With one-shot HSE06 on r²SCAN+rVV10 orbitals and geometries, we obtain for a freestanding Hf0.5Zr0.5O2 membrane with (011) faces and 8 cation layers, derived from the polar oIII polymorph (Pca2_1) (polar axis c, Hf and Zr in alternate planes, with 1 × (O added as a peroxide) on each face per 37 Å² cell, faces named by its polarization as cut) (remark: not checked against measurements) a polymorph energy of the bulk from which the slab was cut, measured from the monoclinic (P21/c) bulk of 66.1 meV per cation. Calculations on an unsupported r-HfO2(111) film (R3, 5 cation layers) (indexed on a 5.1 × 5.1 × 5.1 Å cell, with 2 × (O replaced by NH) on each face per 44 Å² cell, faces named by its polarization as cut) with r²SCAN on r²SCAN+rVV10 geometries (remark: not checked against measurements) yield a polymorph energy of the bulk from which the slab was cut, measured from the monoclinic (P21/c) bulk of 203.7 meV per cation. With one-shot HSE06 on r²SCAN+rVV10 orbitals and geometries, we obtain for a freestanding ZrO2 membrane with (011) faces and 6 cation layers, derived from the polar oIII polymorph (Pca2_1) (polar axis along c, clean surfaces) (remark: not checked against measurements) a polymorph energy of the bulk from which the slab was cut, measured from the monoclinic (P21/c) bulk of 62.4 meV per cation.